crystal	symmetry	case	functional	remark	isotropic ⁷³Ge hyperfine coupling a [MHz]	axial ⁷³Ge hyperfine coupling b (A∥ = a + 2b) [MHz]
diamond-cubic germanium	Fd-3m	substitutional Au, at the measured lattice, charge 0, spin 1/2, about Cs symmetry, nucleus: Ge with 4 Ge at 2.44 to 2.45 Å, 4.0 Å from the atom with the most spin, mean of 2 alike	DD-PBE0 on HSE06 geometries	sensitive to the k-mesh; the isotropic part lacks core polarization	-3.69	-0.93